Computed values

Q: What does rev-vdW-DF2//r²SCAN+rVV10 give for the reaction Ru(tmm)(CO)3 → C7H5O3Ru* + H* (by C-H scission; Ru(tmm)(CO)3 = tricarbonyl(trimethylenemethane)ruthenium) at a full inhibitor layer of acetone (bound by acetone → C3H5O* + ½ H2; 4.4 per nm²), less one molecule per cell, on bare Ru(0001) surface (1.57 nm² cell) (remark: not checked against measurements; a lower path may exist; an unconfirmed saddle; the inhibitors move aside, over an unknown barrier)?
A: The transition-state energy relative to the separated reactants is 0.21 eV, the surface reaction barrier starting from the adsorbed state is 0.86 eV and the ΔE<sub>TS</sub> = E<sub>TS</sub>(with inhibitor) − E<sub>TS</sub>(without inhibitor), best site on each surface is 3.24 eV.

Q: What does transition-state theory on rev-vdW-DF2//r²SCAN+rVV10 give for bis(tert-butylimido)bis(dimethylamido)molybdenum adsorbed on a full inhibitor layer of aniline (bound by aniline → C6H6N* + ½ H2; 2.7 per nm²), less one molecule per cell, on bare W(110) surface (1.48 nm² cell, gas at 10 Pa) (remark: not checked against measurements; with estimated vibrations)?
A: The log₁₀ of the equilibrium fractional surface coverage of the undissociated molecule at 250 °C, reactions excluded is -6.7.

Task: estimate the transition-state theory on rev-vdW-DF2//r²SCAN+rVV10 result for the reaction MoF6 → MoF5(Cl)* + F* (in which the surface's Si-Cl bond parts, with what it took from the surface in brackets) on β-Si3N4(0001) with 6.0 Cl and 6.0 NH per nm² (1.50 nm² cell, gas at 10 Pa) (remark: this method missed its lab check on sticking probabilities; a product has no bond to the surface, and might desorb).
Answer: log10(k<sub>rev</sub>/s⁻¹) at 250 °C -9.7

Task: estimate the transition-state theory on ωB97M-V//r²SCAN+rVV10 result for tricarbonyl(trimethylenemethane)ruthenium adsorbed on a full inhibitor layer of (dimethylamino)trimethylsilane (bound by SiMe3(NMe2) → SiC3H9* + C2H6N*; 0.7 per nm²) on dried a-SiO<sub>2</sub> with strained, exposed Si sites and 1.4 free OH/nm² (1.45 nm² cell, gas at 10 Pa) (remark: not checked against measurements; one patch of a glass that a learned potential made; the slab has a lower form; with estimated vibrations).
Answer: log₁₀ of the equilibrium fractional surface coverage of the undissociated molecule at 250 °C, reactions excluded -6.7

Task: estimate the HSE06-D3(BJ)//r²SCAN+rVV10 result for tetrakis(dimethylamido)hafnium adsorbed on a full inhibitor layer of dichlorodimethylsilane (bound by SiMe2Cl2 + H* → SiC2H6Cl* + HCl; 3.3 per nm²) on amorphous HfO<sub>2</sub> with 6.7 OH per 100 Å² of surface (1.19 nm² cell) (remark: not checked against measurements; one patch of a glass that a learned potential made).
Answer: adsorption energy for molecular (undissociated) adsorption, negative if favourable -0.78 eV

Q: What does transition-state theory on rev-vdW-DF2//r²SCAN+rVV10 give for MoCl5 adsorbed on a full inhibitor layer of iodoethane (bound by EtI → C2H5* + I*; 1.7 per nm²) on bare TiN(100) (1.78 nm² cell, gas at 10 Pa) (remark: not checked against measurements; its electronic state is in doubt; the inhibitors move aside, over an unknown barrier; with estimated vibrations)?
A: The log₁₀ of the equilibrium fractional surface coverage of the undissociated molecule at 400 °C, reactions excluded is 0.0.

Task: estimate the transition-state theory on optB88-vdW//r²SCAN+rVV10 result for bis(cyclopentadienyl)dimethylhafnium adsorbed on a full inhibitor layer of 3-hexyne (bound by hexyne → C6H9* + ½ H2; 2.7 per nm²) on bare Cu(111) surface (1.48 nm² cell) (remark: not checked against measurements; with estimated vibrations).
Answer: log10 of the molecular desorption rate constant in s⁻¹ at 150 °C 10.3, log10 of the molecular desorption rate constant in s⁻¹ at 250 °C 11.7 and log10 of the molecular desorption rate constant in s⁻¹ at 350 °C 12.7

Task: estimate the r²SCAN+rVV10 result for the reaction C5H14NSi* → CH3* + C4H11NSi* at a full inhibitor layer of (dimethylamino)trimethylsilane (bound by SiMe3(NMe2) → SiC5H14N* + ½ H2; 2.0 per nm²) on bare Co(0001) surface (1.47 nm² cell).
Answer: d<sub>TS</sub>(Si–C) of the bond cleaved in the reaction 2.02 angstrom, lower bound on the magnitude of the imaginary vibrational frequency at the transition state 118 cm^-1 and zero-point energy (ZPE) correction to the activation barrier -0.05 eV

Q: What does transition-state theory on r²SCAN+rVV10 give for HfCl4 adsorbed on a full inhibitor layer of butanethiol (bound by BuSH → C4H9S* + ½ H2; 5.0 per nm²), less one molecule per cell, on (2×1) oxygen-covered Mo(110) surface (½ ML in threefold sites) (1.82 nm² cell) (remark: not checked against measurements; the reference layer relaxed to a lower form; with estimated vibrations)?
A: The log10 of the molecular desorption rate constant in s⁻¹ at 150 °C is 12.5.

Q: What does optB88-vdW//r²SCAN+rVV10 give for the reaction Ru(C5H5)(CO)2* + H2 → RuH(CO)2* + CpH on amorphous WO3 with 4.1 OH per nm² (a model of tungsten's native oxide), carrying the product of O-H* + RuCpEt(CO)2 → O-Ru(C5H5)(CO)2* + C2H6 (1.46 nm² cell) (remark: not checked against measurements; a lower path may exist; one patch of a glass that a learned potential made; the precursor's own reaction is doubtful)?
A: The surface reaction barrier starting from the adsorbed state is 1.82 eV and the transition-state energy relative to the separated reactants is 1.70 eV.

Q: What does transition-state theory on optB88-vdW//r²SCAN+rVV10 give for the reaction RuCpEt(CO)2 → Ru(C5H5)(CO)2* + Et* (RuCpEt(CO)2 = dicarbonyl(cyclopentadienyl)(ethyl)ruthenium) on distorted bare cubic TaN(100) surface (1.54 nm² cell, gas at 10 Pa) (remark: r2SCAN+rVV10 missed its lab check on sticking probabilities; a structure isn't fully relaxed; its electronic state is in doubt; the ideal slab's distortion is peculiar to this cell)?
A: The log₁₀ of the net reaction rate per surface site (s⁻¹) at 150 °C, side reactions ignored is 4.2, the log₁₀ of the net reaction rate per surface site (s⁻¹) at 250 °C, side reactions ignored is 4.2, the log₁₀ of the net reaction rate per surface site (s⁻¹) at 350 °C, side reactions ignored is 4.1 and the log₁₀ of the net reaction rate per surface site (s⁻¹) at 450 °C, side reactions ignored is 4.1.